First-principles data

* RhTeCl [P2/m], no spin: r2SCAN+rVV10 formation enthalpy -0.43 eV atom⁻¹